DFT results

Q: What does DFT (PBEsol) give for a two-dimensional structure of hexagonal boron nitride (BN) (#187) (3L)?
A: The ionization energy is 5.85 eV.

Q: What does PET-OMat-S (machine-learned potential) give for the CuPt-type InGaP2(11-20) surface (8.0 Å thick film)?
A: The surface energy is 0.59 J/m2.

Task: estimate the PW91 result for the (110) surface of CoCuAl2 (P4/mmm) (4.0 Å film) (remark: doubtful: it includes the strain energy of another functional's geometry).
Answer: surface energy 1.63 J/m2

Task: estimate the DFT (PBEsol) result for orthorhombic PtNi2 (#71).
Answer: lattice constant a 2.632 Å, lattice constant b 3.562 Å and lattice constant c 7.739 Å

Task: estimate the DFT (PBEsol) result for Al8C4S3O (R3m).
Answer: highest zone-centre vibration of the computed cell 737.0 cm⁻¹ and energy of mixing from Al2CO and Al2CS in the R3m structure 1.908 meV/atom

Experimentally, undoped PbS (Fm-3m) has a band gap of 0.41 eV (bulk).
Q: What does DFT (PBEsol) give for a neutral Pb vacancy in galena (PbS) (Fm-3m) (32-atom cell)?
A: The calculated widest gap near the Fermi level is 0.305 eV and the calculated gap between filled and empty levels is 0.000 eV.

Task: estimate the DFT (r2SCAN) result for Sb_Ge in rhombohedral Sn2GeSi (#160) (14.3% Sb-doped).
Answer: density of states within about 0.4 eV of the Fermi level 0.195 states/eV per atom

Q: What does DFT (PBE) give for neutral V_C in trigonal TaWC (#156) (27-atom supercell)?
A: The density of states within about 0.4 eV of the Fermi level is 0.447 states/eV per atom.

Q: What does DFT (r2SCAN) give for Cl_O (next to 1 Fe and 1 Nb) in tetragonal barium iron niobate (Ba2FeNbO6) (#123) (4.17% Cl-doped) (remark: not the ground state)?
A: The density of states within about 0.4 eV of the Fermi level is 0.180 states/eV per atom, the spin polarisation near the Fermi level is -62.48 %, the net spin moment of the cell is 18.01 μB and the largest spin moment on one atom is 3.895 μB.

Q: What does hybrid DFT (HSE06) give for the monoclinic Al4P3As(0 1 0) surface (#8) (5.9 Å thick film)?
A: The electron affinity is 5.01 eV.

Q: What does HSE06@PBE give for a thin (100)-oriented layer of Mg2Ge3O8 (film thickness ~10 Å, plane indexed on the ordered lattice, Sn replacing the outermost Mg atoms)?
A: The electron affinity is 2.33 eV.

Q: What does DFT (PBE) give for neutral V_Te (next to 1 Cd and 3 Zn) in trigonal CdZnTe2 (#156) (36-atom supercell)?
A: The mean outward shift of the defect site's first shell of neighbours is -0.048 Å and the largest shift of a host atom is 1.430 Å.

Task: estimate the DFT (PBEsol) result for the CuPt-type Ga2AsSb(11-20) surface (4.2 Å thick film).
Answer: surface energy 0.47 J/m2

Task: estimate the BLYP+D3 result for the orthorhombic zinc monoarsenide(0 0 1) surface (11.5 Å thick film).
Answer: surface energy 0.89 J/m2

Q: What does r2SCAN+rVV10 give for monoclinic In4AlGa3N8 (#6) (remark: doubtful: it includes the strain energy of another functional's geometry)?
A: The energy of mixing from InGaN2 and InAlN2 in the Pm structure is -3.607 meV/atom.

Task: estimate the DFT-LDA result for the K2NiF4-type Ba2RuO4(0 0 1) surface (6.7 Å thick film).
Answer: density of states within about 0.2 eV of the Fermi level 0.604 states/eV per atom

Q: What does r2SCAN+rVV10 give for Sb_Te (site 2 of 4) in trigonal TaW3Se4Te4 (#156) (1 of 12 replaced)?
A: The lattice constant a is 3.457 Å, the lattice constant c is 27.13 Å, the mean distance from the doped site to its 3 nearest neighbours is 2.755 Å and the change in volume per atom is -0.394 %.

Task: estimate the DFT (PBEsol) result for the orthorhombic CrFeB2(0 1 0) surface (#26) (12.2 Å thick film).
Answer: density of states within about 0.2 eV of the Fermi level 0.710 states/eV per atom, spin polarisation near the Fermi level 12.03 % and largest spin moment on one atom 1.539 μB

Q: What does DFT (PBE) give for the orthorhombic SnSi2CGe2(1 0 0) surface (#44) (3.8 Å thick film)?
A: The surface energy is 0.75 J/m2.

Task: estimate the hybrid DFT (HSE06) result for a two-dimensional structure of monoclinic Sb4Se3Te3 (#6) (2L) (remark: doubtful).
Answer: ionization energy 5.43 eV

Task: estimate the DFT (PBE) result for a neutral Rb vacancy in cubic perovskite RbMgF3 (Pm-3m) (35-atom cell).
Answer: mean outward shift of the defect site's first shell of neighbours 0.041 Å and largest shift of a host atom 0.050 Å

Task: estimate the HSE06@PBE result for a two-dimensional structure of hexagonal indium monosulfide (InS) (#194) (2L).
Answer: electron affinity 4.49 eV

Q: What does DFT (PBE) give for the tetragonal silver indium selenide(1 1 0) surface (6.4 Å thick film)?
A: The ionization energy is 5.67 eV.

Q: What does DFT (PBEsol) give for Cd substituting for Cu in Ca2CuGe (Amm2) (16.7% Cd)?
A: The density of states within about 0.4 eV of the Fermi level is 0.614 states/eV per atom.

Task: estimate the DFT (PBE) result for the (110) surface of IrPd (P4/mmm) (3.9 Å film).
Answer: work function 5.28 eV

Task: estimate the PW91 result for the (111) surface of fluorite CdF2 (Fm-3m) (9.5 Å film) (remark: doubtful: it includes the strain energy of another functional's geometry).
Answer: surface energy 0.33 J/m2

Task: estimate the DFT (r2SCAN) result for the orthorhombic CoNiAl2(0 1 0) surface (#26) (4.9 Å thick film) (remark: doubtful: it includes the strain energy of another functional's geometry).
Answer: surface energy 1.71 J/m2

Task: estimate the DFT (PBEsol) result for Cd_Fe in LiNbO3-type InFeO3 (#161) (12.5% Cd-doped) (remark: not the ground state; doubtful: the cell isn't fully relaxed).
Answer: density of states within about 0.4 eV of the Fermi level 0.477 states/eV per atom, spin polarisation near the Fermi level -34.89 %, net spin moment of the cell 33.44 μB and largest spin moment on one atom 3.910 μB

Q: What does DFT (PBE) give for Nb4As3N (C2)?
A: The formation energy is -0.50 eV/atom.

Task: estimate the DFT (r2SCAN) result for a neutral Ti vacancy (site 2 of 3) in Ti6InAlC2 (P4/mmm) (30-atom cell, from the pure elements) (remark: doubtful: it includes the strain energy of another functional's geometry).
Answer: formation energy 2.83 eV

Task: estimate the optB88-vdW result for orthorhombic Ru5Rh (#25).
Answer: density of states within about 0.4 eV of the Fermi level 0.936 states/eV per atom

Task: estimate the HSE06@PBE result for a (1 0 0)-oriented surface of tetragonal lithium calcium germanate (Li2CaGeO4) (#121) (10.3 Å thick film).
Answer: ionization energy 8.37 eV